Ba4GeBr4 [C2/m], neutral Ba vacancy (VBa) (next to 5 Br and 1 Ge), simulation box of 27 atoms
functional: DFT-PBEsol
remark: doubtful: the moment doesn't fit the electron count, so bands are partly filled on this k-mesh
M_tot per cell: 1 Bohr magnetons
largest atomic spin magnetic moment: 0.473 Bohr magnetons